r2SCAN run on B3NiW3 (space group Cmcm) finished: formation enthalpy = -0.4 eV atom⁻¹
r2SCAN run on Cd16OSe15 (space group I-43m), no spin finished: formation enthalpy = -0.8 eV atom⁻¹
r2SCAN run on TaPt6Al (space group P4/mmm) finished: formation enthalpy = -0.8 eV atom⁻¹
r2SCAN run on Fe6Ge6Nb (space group P6/mmm) finished: formation enthalpy = -0.1 eV atom⁻¹
HSEsol run on Cs7I24Pd4Rb (space group Fmm2) finished: formation enthalpy = -0.9 eV atom⁻¹
r2SCAN run on HfN4U3 (space group P2/c) finished: formation enthalpy = -1.6 eV atom⁻¹
OFR2 run on Ni3Pd4 (space group C2/m) finished: formation enthalpy = 0.0 eV atom⁻¹
r2SCAN+rVV10 run on Li2CaTiO4 (space group I-42m) finished: formation enthalpy = -3.0 eV atom⁻¹
r2SCAN run on BaCu6P2 (space group P4/mmm) finished: formation enthalpy = -0.4 eV atom⁻¹
r2SCAN+rVV10 run on Cu2PdGa (space group P4/mmm) finished: formation enthalpy = -0.3 eV atom⁻¹
r2SCAN+rVV10 run on BaPd2Zn3 (space group Cmcm) finished: formation enthalpy = -0.5 eV atom⁻¹
r2SCAN run on CsCl-type RuSi (space group Pm-3m) finished: formation enthalpy = -0.7 eV atom⁻¹ [measured: RuSi (phase not stated): formation enthalpy = -0.347 eV/atom (298 K)]
r2SCAN+rVV10 run on L11 PdAg (space group R-3m) finished: formation enthalpy = -0.1 eV atom⁻¹
r2SCANh run on Mg5SeS4 (space group I4/mmm) finished: formation enthalpy = -1.7 eV atom⁻¹
r2SCAN+rVV10 run on SiBr2Cl2 (space group C2/c) finished: formation enthalpy = -1.2 eV atom⁻¹
HSE06 run on GeHf2O8Zr (space group I-42m) finished: formation enthalpy = -3.1 eV atom⁻¹
r2SCAN+rVV10 run on Sc6As5Se (space group C2/m) finished: formation enthalpy = -1.7 eV atom⁻¹
r2SCAN run on CaPb7 (space group Fm-3m) finished: formation enthalpy = -0.2 eV atom⁻¹
r2SCAN+rVV10 run on Br6Cs2NaY (space group I4/m) finished: formation enthalpy = -2.1 eV atom⁻¹
r2SCAN+rVV10 run on Hg5Ga2Se8 (space group I-4m2) finished: formation enthalpy = -0.4 eV atom⁻¹
r2SCAN run on PtTi (space group P-6m2), NM calculation finished: formation enthalpy = -0.6 eV atom⁻¹
r2SCAN run on BeS4Y5 (space group I4/m) finished: formation enthalpy = -1.8 eV atom⁻¹
r2SCAN run on ferrocolumbite (FeNb2O6) finished: formation enthalpy = -2.6 eV atom⁻¹
r2SCAN run on Ta2MoOs (space group Fm-3m) finished: formation enthalpy = -0.5 eV atom⁻¹